{"compound": "WLaN3", "space_group": "C2/c", "method": "r2SCAN shifted to the HSE06 gap", "refractive index at 589 nm (at 27° from a)": 2.60, "refractive index at 589 nm (along b)": 2.66, "refractive index at 589 nm (at 45° from c)": 2.84}
{"compound": "BaSiP2", "space_group": "C2/c", "method": "r2SCAN+rVV10 shifted to the HSE06 gap", "refractive index at 589 nm (nearly perpendicular to the bc plane)": 3.19, "refractive index at 589 nm (along b)": 3.20, "refractive index at 589 nm (at 5° from c)": 3.23}